DFT results

With LAK on r²SCAN geometries, we obtain for R3m InGaZnO4 with 11.1% of the In atoms replaced by Te (1.4×10²¹ cm⁻³) (crystal with separate Ga and Zn layers, neutral dopants in a periodic supercell, undoped r2SCAN lattice parameters, C_s site symmetry, without SOC) (remark: the same calculation in HSE06 missed its lab check; another form is close in energy, and other methods may prefer it) a conductivity effective mass along c (pristine host, rigid-band model, same electron density) of 0.518 m_e and a m*_opt ⊥ c (undoped host, rigid bands, same n) of 0.444 m_e.
Calculations on 2H-WSe2 (P63/mmc) substitutionally doped with antimony to 6.7×10²⁰ cm⁻³ (2.08% of the selenium sites) (neutral dopants periodically arranged in the layered bulk, cell fixed to the undoped r2SCAN+rVV10 one, spin-orbit interaction omitted) with r²SCAN on r²SCAN+rVV10 geometries (remark: the same calculation in HSE06 missed its lab check) yield an optical effective mass along c of the undoped host in the rigid-band approximation at the same hole concentration of 1.19 m_e and a hole optical effective mass perpendicular to c from the rigid bands of the pristine host at equal carrier density of 0.754 m_e.
Calculations on Si3Ge (P-4m2) with Bi on 3.12% of the Ge sites (3.8×10²⁰ cm⁻³) (ordered alloy, periodic array of neutral dopants, at the undoped r2SCAN lattice, no spin-orbit coupling) with DFT (r2SCAN) (remark: the same calculation in HSE06 missed its lab check) yield a conductivity effective mass along c (pristine host, rigid-band model, same electron density) of 0.362 m_e and a m*_opt ⊥ c (undoped host, rigid bands, same n) of 0.479 m_e.
With DFT (r2SCAN), we obtain for InGaZnO4 (R3m) with Sb on 11.1% of the Zn sites (1.4×10²¹ cm⁻³) (crystal with Ga and Zn in separate layers, periodic array of neutral dopants, at the undoped r2SCAN lattice, site symmetry m, no spin-orbit coupling) (remark: the same calculation in HSE06 missed its lab check; another form is close in energy, and other methods may prefer it) a conductivity effective mass along c (pristine host, rigid-band model, same electron density) of 0.519 m_e and a m*_opt ⊥ c (undoped host, rigid bands, same n) of 0.444 m_e.
Calculations on R3m InGaZnO4 with 25% of the Zn atoms replaced by B (3.1×10²¹ cm⁻³) (crystal with separate Ga and Zn layers, neutral dopants in a periodic supercell, undoped r2SCAN lattice parameters, C_s site symmetry, without SOC) with TASK on r²SCAN geometries (remark: the same calculation in HSE06 missed its lab check; the host is distorted throughout the cell; another form is close in energy, and other methods may prefer it) yield a conductivity effective mass along c (pristine host, rigid-band model, same electron density) of 1.07 m_e and a m*_opt ⊥ c (undoped host, rigid bands, same n) of 0.549 m_e.
Calculations on GaAlAs2 (space group P-4m2) with 12.5% of the Al atoms replaced by Si (1.4×10²¹ cm⁻³) (ordered alloy, neutral dopants in a periodic supercell, undoped r2SCAN lattice parameters, without SOC) with DFT (r2SCAN) (remark: the same calculation in HSE06 missed its lab check) yield a conductivity effective mass along c (pristine host, rigid-band model, same electron density) of 0.409 m_e and a m*_opt ⊥ c (undoped host, rigid bands, same n) of 0.348 m_e.
Calculations on Zn2SnO4 (P4122) with In on 6.25% of the Zn sites (1.5×10²¹ cm⁻³) (periodic array of neutral dopants, site beside 6 O, at the undoped r2SCAN lattice, site symmetry 2, no spin-orbit coupling) with LAK on r²SCAN geometries (remark: the same calculation in HSE06 missed its lab check; another form is close in energy, and other methods may prefer it) yield a conductivity effective mass along c (pristine host, rigid-band model, same electron density) of 0.460 m_e and a m*_opt ⊥ c (undoped host, rigid bands, same n) of 0.470 m_e.
With TASK on r²SCAN+rVV10 geometries, we obtain for 2H-MoTe2 (P63/mmc) substitutionally doped with antimony to 5.4×10²⁰ cm⁻³ (2.08% of the tellurium sites) (neutral dopants periodically arranged in the layered bulk, cell fixed to the undoped r2SCAN+rVV10 one, spin-orbit interaction omitted) (remark: the same calculation in HSE06 missed its lab check) an optical effective mass along c of the undoped host in the rigid-band approximation at the same hole concentration of 2.01 m_e and a hole optical effective mass perpendicular to c from the rigid bands of the pristine host at equal carrier density of 0.926 m_e.
Calculations on 2H-phase MoS2 (P63/mmc) with 6.25% substitution of Cl for S (dopant density 2.3×10²¹ cm⁻³) (bulk van der Waals crystal, ordered neutral dopants, lattice fixed at undoped-host r2SCAN+rVV10 values, 3m site, without spin-orbit coupling) with HSE06 on r²SCAN+rVV10 geometries (remark: this method missed its lab check; another form is close in energy, and other methods may prefer it) yield a conductivity effective mass along c (pristine host, rigid-band model, same electron density) of 1.24 m_e and a m*_opt ⊥ c (undoped host, rigid bands, same n) of 0.636 m_e.
Calculations on Zn2SnO4 (P4122) doped with 3.1×10^21 cm^-3 W on Sn sites (25% substitution) (neutral dopants arranged periodically, fixed undoped r2SCAN cell, without spin-orbit interaction) with LAK on r²SCAN geometries (remark: the same calculation in HSE06 missed its lab check; dopant states pin the Fermi level, so the carrier count is an estimate) yield a conductivity effective mass along c (pristine host, rigid-band model, same electron density) of 0.288 m_e and a m*_opt ⊥ c (undoped host, rigid bands, same n) of 0.285 m_e.
With TASK on r²SCAN geometries, we obtain for InAlP2 (P-4m2) with Mg on 12.5% of the Al sites (1.4×10²¹ cm⁻³) (ordered alloy, periodic array of neutral dopants, at the undoped r2SCAN lattice, no spin-orbit coupling) (remark: the same calculation in HSE06 missed its lab check) an optical effective mass along c of the undoped host in the rigid-band approximation at the same hole concentration of 0.706 m_e and a hole optical effective mass perpendicular to c from the rigid bands of the pristine host at equal carrier density of 0.662 m_e.
Calculations on InAlP2 (P-4m2) with S replacing 1.56% of the P atoms, i.e. 3.4×10²⁰ S atoms per cm³ (ordered alloy, neutral dopants in a periodic supercell, undoped r2SCAN lattice parameters, without SOC) with TASK on r²SCAN geometries (remark: the same calculation in HSE06 missed its lab check) yield a conductivity effective mass along c (pristine host, rigid-band model, same electron density) of 0.390 m_e and a m*_opt ⊥ c (undoped host, rigid bands, same n) of 0.590 m_e.
With HSE06 on r²SCAN geometries, we obtain for In-doped wurtzite CdS (P6₃mc) with 6.25% of the Cd sites replaced by In (1.2×10²¹ cm⁻³) (regular array of uncharged dopant atoms, r2SCAN+rVV10-optimized cell of the undoped host, spin-orbit effects omitted) (remark: this method missed its lab check) a conductivity effective mass along c (pristine host, rigid-band model, same electron density) of 0.460 m_e and a m*_opt ⊥ c (undoped host, rigid bands, same n) of 0.493 m_e.
With DFT (r2SCAN), we obtain for rutile GeO2:W (P42/mnm) with W_Ge on 6.25% of Ge sites, 2.2×10²¹ cm⁻³ (neutral-dopant supercell, cell held at the pristine r2SCAN lattice, point symmetry mmm at the site, spin-orbit coupling omitted) (remark: the same calculation in HSE06 missed its lab check; another form is close in energy, and other methods may prefer it; dopant states pin the Fermi level, so the carrier count is an estimate) a conductivity effective mass along c (pristine host, rigid-band model, same electron density) of 0.247 m_e and a m*_opt ⊥ c (undoped host, rigid bands, same n) of 0.311 m_e.